DD-r2SCANH with spin-orbit coupling run on hexagonal K2GeF6 (P63mc) finished: excess of the smallest direct bandgap over the fundamental bandgap at the DD-r2SCANH level = 0.00 eV
DD-r2SCANH with spin-orbit coupling run on thallium mercury fluoride TlHgF3 (Pm-3m) finished: excess of the smallest direct bandgap over the fundamental bandgap at the DD-r2SCANH level = 1.23 eV